Calculated properties

Calculations on the reaction SbH3(g) → SbH2* + H* (dissociative adsorption) at the two atoms of one dimer (bare Si and bare Si) on clean Si(001)-(2×1) (2.36 nm² cell) with transition-state theory on RPBE//r2SCAN+rVV10 (remark: r2SCAN+rVV10 missed its lab check on barriers; a lower path may exist) yield a log10 of the rate of crossing the barrier in s⁻¹ (from the gas at 1 Torr, per free site, 400 °C) of 1.1, a log10 of the rate of crossing the barrier in s⁻¹ (from the gas at 1 Torr, per free site, 600 °C) of 1.5, a log10 of the rate of crossing the barrier in s⁻¹ (from the gas at 1 Torr, per free site, 800 °C) of 1.7, a log10 of the rate of crossing the barrier in s⁻¹ (from the gas at 1 Torr, per free site, 1000 °C) of 1.9, a log10 of the rate constant of crossing the barrier in s⁻¹ (from the adsorbed state, 400 °C) of 9.4 and a log10 of the rate constant of crossing the barrier in s⁻¹ (from the adsorbed state, 600 °C) of 10.2.